DFT results

Within r2SCAN+D3(BJ)-ATM, Na₂Cu₂ZrTe₄ (space group C2/m, monoclinic) is found to have a volume of 25.2 Å³/atom. Within WC, MgZnCdSe₂Te (space group Cm, monoclinic) is found to have a volume of 28.2 Å³/atom.